Cd2SSe (Cccm, No. 66) by r²SCAN => energy relative to the I41/amd order 0.148 meV/atom
Pb2STe (Fddd), I-4m2 order by GGA-PBEsol => energy relative to the I41/amd order 0.000 meV/atom